Computed values

formula & symmetry & theory & result \\
\hline
Sc5MgPt6 & Immm & DFT-r2SCAN & imaginary part of the dielectric constant due to interband transitions at 0.5 eV 70; imaginary part of the dielectric constant due to interband transitions at 0.75 eV 26; imaginary part of the dielectric constant due to interband transitions at 1 eV 13; imaginary part of the dielectric constant due to interband transitions at 1.25 eV 7.7; imaginary part of the dielectric constant due to interband transitions at 1.5 eV 6.1; imaginary part of the dielectric constant due to interband transitions at 2 eV 5.8 \\
Sr2Mn2OSe2F2 & I4/mmm & DFT-r2SCAN & mean Bader charge on strontium atoms 1.64 e; mean Bader charge on manganese atoms 1.26 e; mean Bader charge on oxygen atoms -1.41 e; mean Bader charge on selenium atoms -1.33 e; mean Bader charge on fluorine atoms -0.87 e \\
rhombohedral Na4RhPu3S8 & R-3m & DFT-r2SCAN & shortest Rh–S bond length 2.52 Å; shortest Pu–S bond length 2.76 Å; shortest Na–S bond length 2.86 Å \\
rhombohedral MnCr2VTe6 & R3 & r2SCAN+rVV10 & DOS(E_F) 0.48 per eV per atom \\
ZrTaNb2 & P4/mmm & DFT-r2SCAN & reflectivity (450 nm) 49 %; reflectivity (550 nm) 49 %; reflectivity (633 nm) 63 %; reflectivity (650 nm) 66 % \\
Fe(H2PO4)2·2H2O & P21/c & r2SCAN+U+rVV10 shifted to the HSE06 gap & refractive index in the long-wavelength limit 1.58; clamped-ion dielectric permittivity ε(∞) 2.51; n(589 nm) 1.60; optical birefringence (λ → ∞) 0.055; birefringence Δn at 589 nm 0.056; Abbe's number 73 \\
FrTl4F5 & C2/m & DFT-r2SCAN & shortest Tl–F bond length 2.53 Å; shortest Fr–F bond length 3.04 Å \\
MoPd3Cu2 & P4/mmm & DFT-r2SCAN & unscreened plasma energy of the conduction electrons 5.58 eV; minimum unscreened plasma energy over polarizations 5.03 eV; Q_LSP (−ε′/ε″) at 633 nm 0.18; solar absorptance of an opaque sample 32 %; luminous transmittance of a 10 nm thick film 16 %; width of the hyperbolic region 0.00 eV \\
TaNb14Mo & P4/mmm & DFT-r2SCAN & average volume per atom 17.9 Å³/atom \\
tetragonal Rh5Zn2Sn & I4/mmm & DFT-r2SCAN & 4d orbital population per Rh atom (occupied states) 8.4; band center ε_4d − E_F of occupied Rh states -2.33 eV; 3d orbital population per Zn atom (occupied states) 10; band center ε_3d − E_F of occupied Zn states -6.91 eV; 5s orbital population per Sn atom (occupied states) 1.3; band center ε_5s − E_F of occupied Sn states -8.27 eV \\
scheelite-type KOsO4 & - & DFT-r2SCAN & E_hull 0.0 meV/atom; cohesive energy per atom 4.79 eV/atom; calculated density 4.78 g cm⁻³; formation energy per atom including spin-orbit coupling -1.403 eV/atom \\
WCo3 & Pmmn & DFT-r2SCAN & first-neighbor distance r(Co–Co) 2.47 Å; shortest W–Co bond length 2.54 Å \\
trigonal CaMgIr2Ga2 & P-3m1 & DFT-r2SCAN & CIE 1976 lightness 80; a* value 1; b* coordinate in CIELAB colour space 4; chroma C* 4 \\
orthorhombic GdNiGe3 & Cmmm & DFT-r2SCAN & elastic constant C44 61.3 GPa; elastic constant C55 61.4 GPa; elastic constant C66 76.1 GPa \\
Y6Pd5Sn & Cmmm & DFT-r2SCAN & DOS(E_F) 0.62 per eV per atom \\
monoclinic Ca7Si3N2 & P2/m & DFT-r2SCAN & DOS(E_F) 0.18 per eV per atom \\